When an O atom (of a hydroxyl; neighbours Zn at 2.00 Å (which has 4 O), Zn at 2.15 Å (4 O), In at 2.18 Å (6 O); H at 0.979 Å; 0.98 Å from the defect) at interstitial H (charge +1; as a hydroxyl; nearest metals Zn at 2.5 Å, Zn at 2.5 Å, In at 2.6 Å, Zn at 2.7 Å and Ga at 3.1 Å) in amorphous InGaZnO4 is calculated with r2SCAN with half a core hole (remark: such values missed their lab check; a learned potential made the glass; includes a lasting rearrangement of the glass), the shift of the onset of the O K-edge absorption (relative to the same atom without the defect) is 1.74 eV and the shift of the centroid of the O K-edge absorption (relative to the same atom without the defect) is 1.41 eV.